anatase TiO2 ((001) film strained 50% of the way to the lattice of SrRuO3, space group I41/amd) was studied in r2SCAN+rVV10 (remark: not checked against measurements), where its mean bond length of Ti equals 1.958 Å, its shortest bond of Ti equals 1.955 Å, its effective coordination number of Ti equals 6, its largest displacement of Ti from its ideal site equals 0.00 Å and its largest displacement of O from its ideal site equals 0.03 Å.
rutile TiO2 ((100) film clamped to the lattice of MoO2, space group C2) was studied in r2SCAN+rVV10 (remark: not checked against measurements), where its mean bond length of Ti equals 1.931 Å, its shortest bond of Ti equals 1.863 Å, its effective coordination number of Ti equals 5.7, its largest displacement of Ti from its ideal site equals 0.11 Å and its largest displacement of O from its ideal site equals 0.11 Å.
rutile TiO2 ((001) film at +0.5% biaxial strain, space group I212121) was studied in r2SCAN+rVV10 (remark: not checked against measurements; its symmetry isn't settled), where its mean bond length of Ti equals 1.957 Å, its shortest bond of Ti equals 1.928 Å, its effective coordination number of Ti equals 6, its largest displacement of Ti from its ideal site equals 0.03 Å and its largest displacement of O from its ideal site equals 0.00 Å.
rutile TiO2 with 1 In for Ti and 1 Ta for Ti in 8 formula units (lowest arrangement found, stress-free, space group P1) was studied in r2SCAN+rVV10 (remark: not checked against measurements; functionals give different space groups), where its mean bond length of Ti equals 1.954 Å, its shortest bond of Ti equals 1.853 Å, its effective coordination number of Ti equals 5.8, its largest displacement of Ti from its ideal site equals 0.17 Å, its mean bond length of In equals 2.118 Å and its shortest bond of In equals 2.088 Å.
rutile-structured TiO2 with Ti-site Zr substitution (2 in 8 f.u.) (one quasi-random cell, stress-free, space group P1) was studied in r2SCAN+rVV10 (remark: not checked against measurements), where its mean bond length of Ti equals 1.957 Å, its shortest bond of Ti equals 1.881 Å, its effective coordination number of Ti equals 5.8, its largest displacement of Ti from its ideal site equals 0.14 Å, its mean bond length of Zr equals 2.076 Å and its shortest bond of Zr equals 2.038 Å.
anatase TiO2:Ga,H (1 Ga replacing Ti, 1 interstitial H, 16-formula-unit cell) (lowest arrangement found, stress-free, space group P1) was studied in r2SCAN+rVV10 (remark: not checked against measurements), where its mean bond length of Ti equals 1.945 Å, its effective coordination number of Ti equals 5.9, its mean bond length of Ga equals 1.959 Å, its effective coordination number of Ga equals 5.9, its mean bond length of H equals 0.977 Å and its effective coordination number of H equals 1.
rutile TiO2 with 2 Ti replaced by Sc and 1 oxygen vacancy in a supercell of 8 formula units (lowest arrangement found, (101) film clamped to the lattice of SnO2, space group P1) was studied in r2SCAN+rVV10 (remark: not checked against measurements), where its mean bond length of Ti equals 1.923 Å, its shortest bond of Ti equals 1.749 Å, its effective coordination number of Ti equals 5.1, its largest displacement of Ti from its ideal site equals 0.43 Å, its mean bond length of Sc equals 2.120 Å and its shortest bond of Sc equals 2.063 Å.
rutile TiO2 with 2 B for Ti and 1 O vacancy in 12 formula units (lowest arrangement found, stress-free, space group P1) was studied in r2SCAN+rVV10 (remark: not checked against measurements; the rutile cell is partly reconstructed; the rutile cell can't hold a distortion that may lower it), where its mean bond length of Ti equals 1.929 Å, its shortest bond of Ti equals 1.739 Å, its effective coordination number of Ti equals 5.4, its largest displacement of Ti from its ideal site equals 0.32 Å, its mean bond length of B equals 1.439 Å and its shortest bond of B equals 1.386 Å.
rutile-structured TiO2 with Ti-site Zr substitution (1 in 8 f.u.) ((001) film at -2% biaxial strain, space group C2/m) was studied in r2SCAN+rVV10 (remark: not checked against measurements), where its mean bond length of Ti equals 1.944 Å, its shortest bond of Ti equals 1.880 Å, its effective coordination number of Ti equals 5.9, its largest displacement of Ti from its ideal site equals 0.11 Å, its mean bond length of Zr equals 2.057 Å and its shortest bond of Zr equals 2.022 Å.
(Ta, N) co-doped rutile TiO2 with 1 Ta replacing Ti and 1 N replacing O in 8 formula units (lowest arrangement found, stress-free, space group Cm) was studied in r2SCAN+rVV10 (remark: not checked against measurements), where its mean bond length of Ti equals 1.960 Å, its shortest bond of Ti equals 1.862 Å, its effective coordination number of Ti equals 5.8, its largest displacement of Ti from its ideal site equals 0.11 Å, its mean bond length of Ta equals 1.978 Å and its shortest bond of Ta equals 1.957 Å.
Within r2SCAN+rVV10, anatase TiO2:La,H (1 La replacing Ti, 1 interstitial H, 8-formula-unit cell) (lowest arrangement found, stress-free, space group P1) (remark: not checked against measurements) is found to have a mean bond length of Ti of 1.940 Å, a shortest bond of Ti of 1.826 Å, an effective coordination number of Ti of 5.7, a largest displacement of Ti from its ideal site of 0.34 Å, a mean bond length of La of 2.354 Å and a shortest bond of La of 2.250 Å.
Within r2SCAN+rVV10, an anatase cell of 16 TiO2 units in which yttrium replaces 1 of the titanium atoms and fluorine replaces 1 of the oxygen atoms (lowest arrangement found, stress-free, space group Pm) (remark: not checked against measurements) is found to have a mean bond length of Ti of 1.942 Å, a shortest bond of Ti of 1.845 Å, an effective coordination number of Ti of 5.8, a largest displacement of Ti from its ideal site of 0.19 Å, a mean bond length of Y of 2.194 Å and a shortest bond of Y of 2.113 Å.
rutile-structured TiO2 with Ti-site Ge substitution (2 in 8 f.u.) (one quasi-random cell, stress-free, space group Cm) was studied in r2SCAN+rVV10 (remark: not checked against measurements), where its mean bond length of Ti equals 1.950 Å, its shortest bond of Ti equals 1.918 Å, its effective coordination number of Ti equals 6, its largest displacement of Ti from its ideal site equals 0.05 Å, its mean bond length of Ge equals 1.903 Å and its shortest bond of Ge equals 1.878 Å.
Within r2SCAN+rVV10, an anatase cell of 8 TiO2 units in which strontium replaces 1 of the titanium atoms and fluorine replaces 2 of the oxygen atoms (lowest arrangement found, stress-free, space group P-42m) (remark: not checked against measurements) is found to have a mean bond length of Ti of 1.922 Å, a shortest bond of Ti of 1.821 Å, an effective coordination number of Ti of 5.6, a largest displacement of Ti from its ideal site of 0.28 Å, a mean bond length of Sr of 2.483 Å and a shortest bond of Sr of 2.476 Å.